r2SCAN+rVV10 predicts that rocksalt-structured AlN with 4.17% of its cation sites taken by Ca and 4.17% by Hf (cell and ions relaxed to zero stress, single Al44Ca2Hf2N48 SQS cell) has an average Bader charge of Al of 2.54 e, an average Bader charge of Hf of 2.42 e, an average Bader charge of Ca of 1.37 e and an average Bader charge of N of -2.48 e.